{"formula": "Sc₂TeS (011̄2) surface", "sg": "R3m", "case": "top layer Te, then Sc and, on the other side, top layer Sc, then S, Sc and Te", "xc": "r2SCAN", "mean surface energy [J/m²]": 0.83, "mean tensile surface stress averaged over directions [N/m]": 0.3}